First-principles data

Q: What does HSE06 hybrid DFT give for VTe4O12 (P1, No. 1)?
A: The calculated least direct gap is 2.61 eV and the calculated band gap with spin-orbit coupling is 2.57 eV.

Q: What does r2SCAN+rVV10 give for C4H6O4 (P21/c, No. 14)?
A: The bulk modulus is 25 GPa.

Q: What does r2SCAN+U give for CrCs2H4F10 (P21/c, No. 14)?
A: The shear modulus is 6.8 GPa, the Young's modulus is 18.0 GPa, the Poisson ratio is 0.33, the density is 3.42 g/cm³, the hydrostatic bulk modulus is 16.8 GPa and the universal anisotropy index is 2.0.

Task: estimate the r2SCAN+U shifted to the HSE06 gap result for CuMg30NiO32 (P4/mmm).
Answer: onset of direct absorption at 1 per μm 4.90 eV, calculated onset above band gap 2.02 eV, onset of direct absorption at 10 per μm 6.22 eV, direct absorption at 589 nm 0.00 per μm and efficiency of an ideal solar cell 0.5 μm thick by direct absorption 0.1 %

Task: estimate the r2SCAN meta-GGA result for RhNi4Mg (F-43m, No. 216).
Answer: electrons per atom (filled shells, Ni 3d) 8.9, band centre from the Fermi level (filled shells, Ni 3d) -2.11 eV, electrons per atom (filled shells, Rh 4d) 8.5 and band centre from the Fermi level (filled shells, Rh 4d) -2.41 eV

Q: What does r2SCAN meta-GGA give for Nb2La2O5S2 (I4/mmm, No. 139)?
A: The quadrupole coupling size (Nb) is 30.0 MHz, the highest NQR line (Nb) is 4.99 MHz, the field gradient Vzz (S) is 1.54 ×10²¹ V/m², the field gradient's asymmetry (S) is 0.00, the quadrupole coupling size (S) is 2.58 MHz and the highest NQR line (S) is 1.29 MHz.

Q: What does r2SCAN meta-GGA give for Ir5PdS8 (F-43m, No. 216)?
A: The plasma frequency is 2.66 eV, the rms Fermi velocity is 3.26 ×10⁵ m/s and the resistivity times mean free path is 24.3 ×10⁻¹⁶ Ω m².

Q: What does r2SCAN meta-GGA give for ScSi2 (I41/amd, No. 141)?
A: The interband ε2 (3 eV) is 15 and the interband ε2 (5 eV) is 12.

Q: What does r2SCAN meta-GGA give for Ti3Si4 (Cmcm, No. 63)?
A: The elastic constant (C44) is 52.2 GPa, the elastic constant (C55) is 121 GPa and the elastic constant (C66) is 107 GPa.

Q: What does r2SCAN+rVV10 give for KCsS (Pnma, No. 62)?
A: The field gradient Vzz (Cs) is 5.28 ×10²¹ V/m², the field gradient's asymmetry (Cs) is 0.01, the quadrupole coupling size (Cs) is 0.438 MHz, the highest NQR line (Cs) is 0.094 MHz, the field gradient Vzz (K) is 0.77 ×10²¹ V/m² and the field gradient's asymmetry (K) is 0.61.

Q: What does r2SCAN+U give for LiBiNiF6 (P42nm)?
A: The distance to the next valence band of its spin is 0.00 eV.

Task: estimate the r2SCAN meta-GGA result for SnPbK2O4 (Pmn21, No. 31).
Answer: electron mass (along a) 0.43 m_e, electron mass (along b) 1.1 m_e and electron mass (along c) 1.1 m_e

Task: estimate the r2SCAN+rVV10 result for Cs3Sm3ZrS8 (R-3m).
Answer: energy of formation -2.09 eV/atom

Task: estimate the r2SCAN meta-GGA result for LiAgSnCl6 (P-31c).
Answer: volume 23.5 Å³/atom

Task: estimate the r2SCAN meta-GGA result for CoNbP2 (Pnma, No. 62).
Answer: reflectance (450 nm) 44 %, reflectance (550 nm) 48 %, reflectance (633 nm) 46 % and reflectance (650 nm) 46 %

Task: estimate the r2SCAN meta-GGA result for CaZn2WN4 (Pmn21).
Answer: hole mass (along b) 0.84 m_e, hole mass (along a) 2.1 m_e and hole mass (along c) 3.2 m_e

Q: What does r2SCAN meta-GGA give for BiZr4AsP2 (P-6m2, No. 187)?
A: The mean interband ε2 from 800 to 2500 nm is 36.

Q: What does r2SCAN+rVV10 give for Mg5Sb3 (Cm, No. 8)?
A: The energy of formation is -0.35 eV/atom.

Q: What does r2SCAN meta-GGA give for YMgNpO6 (P-31c)?
A: The distance to the next valence band is 0.18 eV.

Q: What does r2SCAN+rVV10 give for BaTiSe3 (Cc)?
A: The electron mass (at 15° from the normal to the ab plane) is 0.38 m_e, the electron mass (at 15° from a) is 1.1 m_e and the electron mass (along b) is 1.6 m_e.

Task: estimate the r2SCAN+rVV10 result for BiCaCsO3 (P21/m, No. 11).
Answer: mean electron mass 1.90 m_e

Q: What does r2SCAN meta-GGA give for Co8W (I4/mmm, No. 139)?
A: The unscreened plasma energy of free electrons is 4.22 eV, the least unscreened plasma energy over polarisations is 3.69 eV, the lowest plasmon is 12.92 eV, the plasmonic quality −ε1/ε2 at 633 nm is 0.06, the sunlight absorbed by an opaque piece is 35 % and the daylight through a 10 nm film is 15 %.

Q: What does r2SCAN+rVV10 shifted to the HSE06 gap give for HgCu2I3Cl (Cm, No. 8)?
A: The refractive index at 589 nm (at 33° from a) is 2.31, the refractive index at 589 nm (along b) is 2.73 and the refractive index at 589 nm (at 29° from c) is 2.94.

Task: estimate the r2SCAN meta-GGA result for the Mössbauer hyperfine parameters of 119Sn in Sn2Pd8B (Immm, No. 71).
Answer: isomer shift against CaSnO3 or SnO2 (Sn) 1.48 mm/s, quadrupole splitting (Sn) 0.41 mm/s, field gradient Vzz (Sn) -4.71 ×10²¹ V/m² and field gradient's asymmetry (Sn) 0.60